{"compound": "water-solvated [In(OH)₃(H₂O)₃] complex", "system": "octahedrally coordinated, singlet spin state", "method": "ωB97M-V/SMD//B3LYP-D4 with no outer waters", "intrinsic atomic orbital (IAO) charge of the In atom [e]": 1.57, "average H2O ligand charge (IAO) [e]": 0.13, "mean partial charge per coordinated hydroxide in the intrinsic atomic orbital basis [e]": -0.65, "max q_IAO(H) [e]": 0.430}
{"compound": "aqueous [In(H₂PO₄)(H₂O)₅]²⁺ ion", "system": "octahedral, singlet, ligand bound by 1 phosphoryl O, protonated at phosphoryl O ×2; ligand, in any protonation state: phosphate", "method": "ωB97M-V/SMD//B3LYP-D4 with no outer waters", "intrinsic atomic orbital (IAO) charge of the In atom [e]": 1.71, "H₂PO₄ ligand charge (IAO) [e]": -0.60, "average H2O ligand charge (IAO) [e]": 0.18, "max q_IAO(H) [e]": 0.449}
{"compound": "aqueous [In(C2H8N2)(OH)(H2O)3]²⁺", "system": "octahedral, singlet, ligand bound by 2 amine N; ligand, in any protonation state: ethylenediamine", "method": "ωB97M-V/SMD//B3LYP-D4 with no outer waters", "intrinsic atomic orbital (IAO) charge of the In atom [e]": 1.59, "intrinsic atomic orbital charge on the ethylenediamine ligand [e]": 0.53, "hydroxide ligand IAO charge [e]": -0.61, "average H2O ligand charge (IAO) [e]": 0.16, "max q_IAO(H) [e]": 0.439}
{"compound": "aqueous [In(C2H4NO2)(OH)(H2O)3]⁺", "system": "distorted octahedral, singlet, ligand bound by 1 amine N and 1 carboxyl O; ligand, in any protonation state: glycinate", "method": "ωB97M-V/SMD//B3LYP-D4 with no outer waters", "intrinsic atomic orbital (IAO) charge of the In atom [e]": 1.61, "intrinsic atomic orbital charge on the glycinate ligand [e]": -0.49, "hydroxide ligand IAO charge [e]": -0.61, "average H2O ligand charge (IAO) [e]": 0.16, "max q_IAO(H) [e]": 0.439}
{"compound": "aqueous [InBr(H2O)5]²⁺", "system": "octahedral, singlet", "method": "ωB97M-V/SMD//B3LYP-D4 with no outer waters", "intrinsic atomic orbital (IAO) charge of the In atom [e]": 1.52, "Knizia IAO charge on the ligated Br atom [e]": -0.44, "average H2O ligand charge (IAO) [e]": 0.19, "max q_IAO(H) [e]": 0.446}
{"compound": "aqueous [In(NH3)2(OH)(H2O)3]²⁺", "system": "distorted octahedral, singlet", "method": "ωB97M-V/SMD//B3LYP-D4 with no outer waters", "intrinsic atomic orbital (IAO) charge of the In atom [e]": 1.65, "mean IAO charge per ammine ligand [e]": 0.25, "average H2O ligand charge (IAO) [e]": 0.16, "hydroxide ligand IAO charge [e]": -0.63, "max q_IAO(H) [e]": 0.438}